DFT results

- MgZn2O3 (I4/mmm), +1.6% biaxial strain in the (001) plane, other dimensions held: rigid-ion Morse (force field) total energy per atom referenced to zero strain 5.831 meV atom⁻¹, avg. in-plane stress (+ = tension) 6.010 GPa
- GeSiS2Se2 (C2, no. 5): r2SCAN meta-GGA harmonic average of the effective mass of holes over crystal directions 1.203 m0
- LaSc2Zn (P4/mmm, no. 123): r2SCAN meta-GGA atomic volume 24.8 Å3/atom
- Ca3FeCu2O6 (C2/m, no. 12): HSE12s largest on-site spin moment 3.610 Bohr magnetons